Computed values

When Ir3PtGa4(110) surface in P4/mmm (6.2 Å film) is calculated with HSE06 (remark: doubtful: it includes the strain energy of another functional's geometry), the surface energy per unit area is 1.77 J m⁻².
When ordered SnAs0.8P0.2(100) surface in I4/mmm (6.0 Å film) is calculated with r2SCAN (remark: doubtful: the cell's symmetry or starting geometry may have kept it from a lower structure), the nearest-neighbor distance averaged over all atoms is 2.665 Å, the film thickness (nucleus to nucleus) is 4.085 Å and the minimum interatomic distance is 2.632 Å.
When a gold dopant on a tungsten site (AuW) in 2H-tungsten telluride in P63/mmc (1 in 8) is calculated with LDA, the calculated energy of the lowest unoccupied state relative to the highest occupied state is 0.000 eV.
We ran BEEF-vdW on a neutral ruthenium monovacancy (VRu) in TaRuCo2 in I4/mmm (32-atom cell) and found that its DOS near EF (about ±0.4 eV) is 1.189 states/eV per atom.
When neutral interstitial helium (He_i) in Ta4CoSi in P4/mcc (24-atom cell) is calculated with r2SCAN+SOC, the DOS near EF (about ±0.4 eV) is 0.636 states/eV per atom.
When Ca3YZr2N6 in C2/m is calculated with PET-MAD-S 1.6 (machine-learned potential), the softest optical mode frequency at q = 0 (negative if unstable) is 146.8 cm-1.
We ran PBEsol on Sn5Pb3S2Se2Te4 in I4mm and found that its mean atomic volume is 29.0 Å³ per atom.
We ran r2SCAN on KCrSeTe(11-20) surface in R3m (3.9 Å film) and found that its nearest-neighbor distance averaged over all atoms is 2.710 Å, its film thickness (nucleus to nucleus) is 2.728 Å and its minimum interatomic distance is 2.416 Å.
We ran PBEsol on V7Rh in I4/mmm and found that its E_f is -0.20 eV atom⁻¹.
We ran r2SCAN on the (001) surface of BaSr2Pd in Cmcm (15.5 Å film) and found that its nearest-neighbor distance averaged over all atoms is 3.190 Å, its film thickness (nucleus to nucleus) is 14.23 Å and its minimum interatomic distance is 3.134 Å.
We ran SevenNet-l3i5 (machine-learned potential) on Zn2CdO3(100) surface in Cmc21 (10.1 Å film) and found that its surface energy per unit area is 0.84 J m⁻².
When a neutral barium monovacancy (VBa) (8-fold site) in NaBa2Ni3O6 in Fmmm (24-atom cell, from the pure elements) is calculated with PBEsol, the defect formation energy is 6.58 eV.
We ran MACE-MPA-0 (machine-learned potential) on Hf2NiCu3Ga2(11-20) surface in P3m1 (6.2 Å film) and found that its surface energy per unit area is 1.50 J m⁻².
When the (11-20) surface of Zn5S2SeTe2 in R3m (4.0 Å film) is calculated with HISS+SOC, the ionisation energy is 6.49 eV.
When a neutral nickel-on-copper antisite (NiCu) in Ru2NiCuAl2 in P4mm (24-atom cell) is calculated with r2SCAN, the DOS near EF (about ±0.4 eV) is 0.881 states/eV per atom.
We ran PBEsol on Fe6AlGaB in P-6 and found that its DOS near EF (about ±0.4 eV) is 0.749 states/eV per atom, its spin polarisation of the electronic states near the Fermi level is -30.18 %, its max. atomic spin moment ms is 2.229 μ_B, its magnetocrystalline anisotropy energy (MAE, easy axis positive) is -0.069 meV per atom, its magneto-crystalline anisotropy energy (MAE) per volume (positive values favour an easy axis) is -1.004 MJ/m³ and its orbital moment m_orb of the most strongly magnetic element is 0.055 μ_B.
We ran r2SCAN on MoAsP in P1 and found that its mass density is 7.023 g/cm3, its nearest-neighbor distance averaged over all atoms is 2.351 Å, its lattice parameter a is 5.962 Å, its unit-cell parameter b is 6.084 Å, its cell length c is 6.085 Å and its mean nearest-neighbour distance of P is 2.282 Å.
We ran r2SCAN+SOC on Ba2CoAgN in P4/mmm and found that its DOS near EF (about ±0.4 eV) is 0.469 states/eV per atom.
We ran MACE-MPA-0 (machine-learned potential) on a selenium dopant on a bismuth site (SeBi) (12-fold site) in Ba5Bi2O2 in P4/mmm (1 in 8) and found that its substitution energy E_sub is -1.18 eV.
When Sc3Se(001) surface in Cmcm (4.2 Å film) is calculated with PBEsol, the DOS near EF (about ±0.2 eV) is 1.675 states/eV per atom.
We ran r2SCAN on ReFeP in Pnma and found that its DOS near EF (about ±0.4 eV) is 0.469 states/eV per atom.
We ran HSE06 on an iodine dopant on a tellurium site (ITe) in dipotassium ditelluride (KTe) in P63/mmc (1 in 16) and found that its calculated maximum gap around the Fermi energy is 1.363 eV and its calculated energy of the lowest unoccupied state relative to the highest occupied state is 0.000 eV.
We ran PBEsol on LaAl2Sn2 in Fmmm and found that its mass density is 5.854 g/cm3, its nearest-neighbor distance averaged over all atoms is 2.919 Å and its mean Sn–neighbor distance (5 nearest neighbors) is 2.868 Å.
We ran PET-OMat-S (machine-learned potential) on Pd5Sn in C2/m and found that its E_f is -0.37 eV atom⁻¹.